Q: What does HSE06 hybrid DFT give for monoclinic C3H6Br2Cu2N6 in P21/m, #11?
A: The theoretical monolayer band gap is 4.06 eV.

Task: estimate the HSE06 hybrid DFT result for hexagonal tantalum(IV) sulfide in P63/mmc, #194.
Answer: theoretical monolayer band gap 0.58 eV